Simulation summary

Mg$_{2}$Ag$_{5}$Cu (Pbam, No. 55), Zn on the Mg site (Zn$_{\mathrm{Mg}}$), 1 out of 8 by r2SCAN+SOC (remark: doubtful: it includes the strain energy of another functional's geometry) -> substitution energy 0.42 eV